At the r²SCAN+D3(BJ) level, V4Se7S (P3m1) shows a total magnetic moment per atom of 0.36 μB/atom.